Simulation summary

With DFT-r2SCAN, we obtain for monoclinic ZrTaAlC (Cm, No. 8) a mean bond length at the Zr site for 3-fold coordination of 2.272 Å and a mean bond length at the Ta site for 3-fold coordination of 2.189 Å.
With HSE06+D3, we obtain for ZrTi2Se3H3I3 (Cm) a mean bond length at the Zr site for 3-fold coordination of 2.112 Å and a mean bond length at the Ti site for 3-fold coordination of 2.016 Å.